Calculated properties

AlOs [Pm-3m], manganese diffusion via vacancies, on Al's site, paired with a vacancy of Al; PBEsol on r2SCAN geometries (remark: the same calculation in r2SCAN missed its lab check); activation energy of diffusion at a fixed vacancy concentration 4.84 eV
amorphous In-Ga-Zn-O (In:Ga:Zn = 1:2:1), O atom (bonded to 2 Ga and 1 Zn; 2.52 Å from the defect) at interstitial H (charge -1; as a hydroxyl; nearest metals Zn at 2.3 Å, Zn at 2.4 Å, Zn at 2.6 Å, Ga at 2.8 Å and Ga at 3.5 Å); LAK on r2SCAN geometries (remark: such values missed their lab check; a learned potential made the glass; metals trap two of the electrons, and in HSE06 such forms are almost never as stable as charge +1; includes a lasting rearrangement of the glass); NQCC C_Q for ¹⁷O 4.04 MHz
gaseous Se(NHMe)2, name: bis(methylamido)selenium; binary-encounter-Bethe (BEB) theory on G0W0 levels//ωB97X-D3(BJ) (remark: this method missed its lab check); maximum of the total ionization cross section σ_ion(E) for electron collisions 15.8 Å²
amorphous SiO₂ with a free OH surface concentration of 1.4 × 10¹⁴ cm⁻², one impact of a neutral 50 eV Ar atom, incident along the normal, aimed at a point 0.1 Å from the highest Si atom, on a line that passes 1.28 Å from O at the top and 1.96 Å from H 0.1 Å above the top, slab at 0 K; r2SCAN molecular dynamics (remark: not checked against measurements; the slab is thin for this impact; one trajectory, not a mean; a learned potential made the glass); number of the slab's original bonds that stay broken between surviving atoms after relaxing 4; number of bonds formed anew between the slab's remaining atoms, relaxed structure 4
Si dangling bond backed by three C near the nitrided SiO₂/4H-SiC interface on the polar faces, 0.7 Å into the 4H-SiC from interface 1, the Si face, (0001), of 4H-SiC against nitrided SiO2, total charge -1, reaction: Si-H + H in a bond of the channel → bare Si + H2; HISS + transition-state theory with a kT/h prefactor (remark: one path at one site in one model; the bonds that change differ from those named; only one step of a longer route, starting from an intermediate; the same calculation in HSE06 missed its lab check); log10 kf (kf in s⁻¹, ZPE-corrected) at 125 °C -7.3; log10 kf (kf in s⁻¹, ZPE-corrected) at 400 °C 1.2; zero-point-corrected log10 of the reverse reaction rate in s⁻¹ at 125 °C 2.1; zero-point-corrected log10 of the reverse reaction rate in s⁻¹ at 400 °C 6.7
pristine Ru(0001) slab, band of the antisymmetric deformation of CH3 bonded to three Ru (2 modes per cell) at the reacting site before the step Me* → CH2* + H* (earlier: Me is adsorbed alone), 1.0 nm² cell; r2SCAN+rVV10 (remark: such values missed their lab check in r2SCAN+rVV10); mean harmonic wavenumber weighted by IR intensity 1318 cm⁻¹; ω_harm (D in place of H) 957 cm⁻¹
H₂O(ads) → OH(ads) + H(ads) on Mo(321) at a Br precoverage of 7.2 nm⁻², 1.11 nm² cell; rev-vdW-DF2 (remark: not checked against measurements); reaction energy with each species adsorbed separately -1.24 eV
N diffusion toward the bulk at the (0001) face of Co in its ferromagnetic state, the most weakly bound atom of an adsorbed layer of 4.2 N atoms/nm² (2 per cell), with the others left on the surface, from its most stable site up to 2.15 Å deep to that 2.15 to 4.3 Å deep; rev-vdW-DF2 + harmonic transition-state theory (remark: not checked against measurements); log10 of the rate coefficient in 1/s at 200 °C -2.6; log10 of the rate coefficient in 1/s at 300 °C 0.1; log10 of the rate coefficient in 1/s at 400 °C 2.0
o-hafnium(IV) oxide [Pca2₁], nearest-neighbor Al_{Hf}–N_{O} pair, charge -1, spin 1/2, on the O site with 3 Hf at a mean 2.10 Å, about C1 symmetry; HSE06 (remark: the electron may be partly the host's own); total net spin on aluminum atoms 0.00 electrons; total net spin on hafnium atoms -0.01 electrons; total net spin on nitrogen atoms 0.87 electrons; total net spin on oxygen atoms 0.14 electrons
hexagonal La2O3 [P-3m1], Hf on La's site next to N on O's site, charge +1, spin 1/2, on the O site with 6 La at a mean 2.73 Å, about C1 symmetry; r2SCAN on HSE06 geometries (remark: this charge is never the stable one); total net spin on hafnium atoms -0.01 electrons; total net spin on lanthanum atoms 0.05 electrons; total net spin on nitrogen atoms 0.83 electrons; total net spin on oxygen atoms 0.13 electrons
niobium trialuminide [I4/mmm], helium hopping between interstitial positions, in the fastest direction, within the (001) plane, under 1 bar of He, as if the solution stayed dilute and no compound formed; r2SCAN + harmonic transition-state theory (remark: not checked against measurements; one hop wasn't confirmed by a DFT saddle, so a barrier may be higher); log₁₀[Φ/(atoms m⁻¹ s⁻¹)] at 100 °C -48.4; log₁₀[Φ/(atoms m⁻¹ s⁻¹)] at 400 °C -19.5; log₁₀[Φ/(atoms m⁻¹ s⁻¹)] at 800 °C -6.1
InGaZnO₄ (R3m) containing 1.4×10²¹ cm⁻³ of Re_Ga defects (11.1% of Ga sites), crystal with Ga and Zn in separate layers, periodic array of neutral dopants, at the undoped r2SCAN lattice, site symmetry m, no spin-orbit coupling; TASK on r2SCAN geometries (remark: not checked against measurements; another form is close in energy, and other methods may prefer it; other states lie between the host-like edges); calculated ΔEg on doping (host-like band edges) 0.161 eV
shorted parallel-plate capacitor made of (0001)-oriented WZ Zn₀.₆₇Mg₀.₃₃O and (111)-oriented, hafnium-terminated HfN electrodes, 8 cation planes thick, ordered alloy with zigzag chains of the rarer cation, rock-salt HfN strained to fit the film, single domain, planes counted from the interface that the polarization points away from; r2SCAN+rVV10 (remark: not checked against measurements; an interface reacted); out-of-plane component of the cation–anion relative polar displacement for cation layer 1 2.20 Å; out-of-plane component of the cation–anion relative polar displacement for cation layer 2 0.59 Å; out-of-plane component of the cation–anion relative polar displacement for cation layer 3 0.59 Å; out-of-plane component of the cation–anion relative polar displacement for cation layer 4 0.59 Å; out-of-plane component of the cation–anion relative polar displacement for cation layer 5 0.58 Å; out-of-plane component of the cation–anion relative polar displacement for cation layer 6 0.56 Å
copper [Fm-3m], surface step with line direction [1-10] on the (110) plane, unreconstructed, one layer high; PBEsol (remark: not checked against measurements; not converged with the slab's thickness or the k-mesh; not resolved from the numerical error); A in the step energy per length β(w) = β0 + A/w² (w = terrace width) 76 meV Å
3C polytype of SiC (F-43m) in which zinc substitutes for 1.56% of the carbon atoms (7.6×10²⁰ dopants per cm³), periodic array of neutral dopants, at the undoped r2SCAN lattice, no spin-orbit coupling; LAK on r2SCAN geometries (remark: not checked against measurements); change in VBM energy due to doping, with the host atom cores as reference -0.099 eV; fraction of spectral weight preserved at the valence band edge 87 %; percentage contribution of zinc to the valence band maximum (VBM) 0.5 %; VB edge exchange splitting (minority spin minus majority spin) 0.019 eV; conduction-band shift ΔEc relative to the undoped crystal, aligned at the host cores 0.027 eV; remaining spectral weight at the bottom of the conduction band 97 %
amorphous In-Ga-Zn-O (In:Ga:Zn = 3:1:1), O atom (bonded to 2 In and 2 Ga; 2.77 Å from the defect) at an O vacancy holding two H (charge +2; as one H on metal and a hydroxyl; the missing O was bonded to 1 In and 2 Ga; nearest metals Ga at 1.9 Å, Ga at 2.2 Å, In at 2.8 Å, In at 3.4 Å and In at 3.5 Å); r2SCAN (remark: not checked against measurements; a learned potential made the glass; without the cell's charged background, about 0.2 eV higher per unit of positive charge; with the core hole its sign may differ); O 1s binding energy shift in the initial-state approximation, relative to the O mean in the pristine film 0.63 eV; initial-state ΔBE(O 1s) vs. the same atom without the defect 0.29 eV
wurtzite AlN co-doped with Zn (8.33% of cation sites) and Zr (8.33% of cation sites), (0001) film at -2% biaxial strain, one quasi-random Al40Zn4Zr4N48 cell, uniform polarization reversal through the layered hexagonal structure; r2SCAN (remark: the same calculation in r2SCAN+rVV10 missed its lab check; real films switch at far lower fields); intrinsic coercive field for forward switching, from the steepest slope of the energy path 40.9 MV/cm; ideal coercive field from the steepest point of the switching energy profile, backward 40.9 MV/cm
amorphous In-Ga-Zn-O (In:Ga:Zn = 2:3:1), Ga atom (bonded to 5 O; to 6 O without the defect; 2.20 Å from the defect) at an O vacancy (charge 0; the missing O was bonded to 2 In and 2 Ga; nearest metals Ga at 1.6 Å, In at 2.0 Å, In at 2.2 Å, Ga at 2.2 Å and Zn at 3.5 Å); r2SCAN (remark: not checked against measurements; a learned potential made the glass; with the core hole its sign may differ); Ga 1s binding energy shift in the initial-state approximation, relative to the Ga mean in the pristine film -0.06 eV; initial-state ΔBE(Ga 1s) vs. the same atom without the defect 0.28 eV
isolated In(ads) at step B (triangular microfacet) of Hf(0001); r2SCAN+rVV10 (remark: this method missed its lab check on metal adatoms; the slab's magnetism may be an artefact); Ead at the lower side of the step edge (isolated-atom reference, negative = stable) -3.910 eV
amorphous-phase Ga₂O₃, O atom (bonded to 3 Ga; 3.56 Å from the defect) at interstitial H (charge -1; as H on metal; nearest metals Ga at 1.6 Å, Ga at 2.5 Å, Ga at 3.0 Å, Ga at 3.2 Å and Ga at 3.3 Å); LAK on r2SCAN geometries (remark: such values missed their lab check; a learned potential made the glass; usually not the lowest form at this charge; includes a lasting rearrangement of the glass); NQCC C_Q for ¹⁷O 5.01 MHz
RuAl [Pm-3m], Si-O pair (Si on Al's site and interstitial O), CsCl type structure, 108-site supercell, 1.74 Å apart, sharing no host neighbours, O beside 1 Al and 4 Ru; r2SCAN (remark: not checked against measurements); binding energy of the complex (positive if association is favoured) -0.395 eV
elementary step H₂* → 2 H* on the Si-terminated (10-12) surface of TaSi₂ bearing 5.2 preadsorbed Cl per nm², 1.53 nm² cell; rev-vdW-DF2; d(H–H) at the saddle point for the bond being cleaved 1.17 Å; imaginary frequency of the transition state (magnitude, rigid slab) 941 cm⁻¹; Bader charge on the adsorbate in the transition state (net) -0.36 e; zero-point vibrational energy correction to the forward reaction barrier -0.01 eV
amorphous In-Ga mixed oxide with a molar In-to-Ga ratio of 1:2, Ga atom (neighbours O at 1.85, 1.85, 1.85 and 1.87 Å; nearest metal Ga at 2.94 Å; 2.57 Å from the defect) at an O vacancy (charge +2; the missing O was bonded to 3 Ga; nearest metals Ga at 2.2 Å, Ga at 2.6 Å, Ga at 2.6 Å, Ga at 3.1 Å and Ga at 3.2 Å); LAK ΔSCF on r2SCAN geometries (remark: not checked against measurements; a learned potential made the glass; includes a lasting rearrangement of the glass; without the cell's charged background, about 0.2 eV higher per unit of positive charge); Ga 2p binding energy relative to the average for gallium in the defect-free film 0.53 eV
fluorinated m-ZrO₂(-111), F areal density 18.0 × 10¹⁴ cm⁻², top Zr atom (originally bonded to 6 F; already out on the surface, 6.4 Å from its lattice site) carrying 1 dmae (the surface has 1 F fewer; dmae = 2-dimethylaminoethoxide), in a rebuilt form of the surface, 1.33 nm² cell; r2SCAN+rVV10 (remark: the surface has many rebuilt forms, and lower ones may exist; the surface is metastable, as it has a lower form); atomic charge of Zr from Bader analysis 2.75 e; Σq_Bader over the ligands -0.48 e; displacement of the Zr atom away from the surface -1.26 Å; shortest Zr–surface bond length 2.16 Å; Nb(Zr–surface), remaining 3